First-principles data

According to VASP (PBE, half hole), the H2N–Si–O–Si–NH2 dimer under +2% strain has an O(1s) core-electron binding energy shift of -1.06 eV and a Si 2p core-level shift of the right atom of 1.53 eV.